Calculated properties

Formula	Space group	System	Method	m_Pt at the TS [Bohr magnetons]	V_rel (saddle point) [Å3]	Shortest Pt-Al interatomic distance at the saddle point [Å]	Shortest Pt-Ti interatomic distance at the saddle point [Å]
Ti2AlN	P63/mmc	Pt migration by the interstitial mechanism	DFT (r2SCAN)	0	14.5	2.27	2.54